Simulation summary

| formula | space group | functional | Debye characteristic temperature from elastic data [K] |
|---|---|---|---|
| ordered Sc0.75Ga0.25N | Pmmm | PBEsol | 793.5 |